DFT results

According to harmonic transition-state theory on RPBE//rev-vdW-DF2, N2H4(ad) → 2 NH2(ad) on Ru(0001) (PF3 precoverage: 2.9 nm⁻²) (in-plane cell area 1.02 nm²) has a decadic logarithm of the forward rate coefficient in s⁻¹ at 200 °C of 9.2, a decadic logarithm of the forward rate coefficient in s⁻¹ at 300 °C of 9.9, a decadic logarithm of the forward rate coefficient in s⁻¹ at 400 °C of 10.4 and a log10 of the reverse reaction rate per site in s⁻¹ at unit coverages and 300 °C of -3.8.